DFT-HSE06 gives Ag₆ScF₁₂ (R3̄) a theoretical energy gap of 0.2 eV.

r2SCAN+rVV10 predicts that Ti₃W₂ (P4₂/mnm) has an Ep,mid/Ep,max of the three principal plasma energies of 0.95, a solar absorptance of a flat surface of 37 %, a T_vis (daylight, 10 nm thick film) of 19 %, a localized surface plasmon resonance quality factor −ε1/ε2 at 633 nm of 0.14, a reflectance (633 nm) of 61 % and an absolute reflectance anisotropy between polarizations at 633 nm of 3 points.

r2SCAN+rVV10 predicts that CsBSe₃ (P2₁/c) has an E_form of -0.7 eV/atom.

DFT-r2SCAN gives Y₂Ge (P6̄2m) a K0 of 69 GPa.

DFT-r2SCAN gives Nb3Ga2 (P4/mbm) a lowest principal value of ρe-ph at room temperature from r2SCAN with any correction for spin-orbit interaction of 12.10 uOhm cm.

r2SCAN+U gives Li2NiO2 (P-3m1) (remark: without scattering by spins) a lattice thermal conductivity along the a axis at room temperature from the Boltzmann transport equation with r2SCAN+U of 13.98 W/m·K, a r2SCAN+U phonon thermal conductivity in the b direction at room temperature from the Boltzmann transport equation of 13.98 W/m·K, a r²SCAN+U Boltzmann transport lattice thermal conductivity κ_lat along [001] at room temperature of 9.46 W/m·K, a largest eigenvalue of κ_lat (r2SCAN+U, phonon BTE, T = 300 K) of 13.98 W/m·K and an average lattice thermal conductivity of the isotopically pure crystal at room temperature (BTE, r2SCAN+U) of 12.75 W/m·K.

r2SCAN, of the electrons alone, at long wavelengths predicts that Cu₂Ga₂Te₃S (C2) has a birefringence of 0.064 and a RI of 3.284.

DFT-r2SCAN gives the TiSnO₄ (100) surface (Cmmm) a surface formation energy of 1.3 J m⁻².

DFT-HSE06 predicts that Ra4Bi2O (I4mm) has a theoretical Eg^dir of 1.05 eV.

DFT-r2SCAN predicts that the TaCr₂ (112̄1) surface (P6₃/mmc) (no spin) has a surface formation energy of 3.6 J m⁻².

Boltzmann equation in r2SCAN+U predicts that Cu(IO₃)₂ (P2₁) has a κC/(κP + κC) at room temperature (r2SCAN+U phonon BTE) of 20.00 % and an average frequency-normalised phonon broadening at room temperature from r2SCAN+U Boltzmann transport calculations of 3.60 %.

BSE on r2SCAN predicts that Li₂GaBS₄ (I4̄) has a sulfur K-edge XANES linear dichroic signal of 0.07 Mb and a Bethe-Salpeter exciton binding energy Eb of the first S 1s absorption peak of 1.0 eV.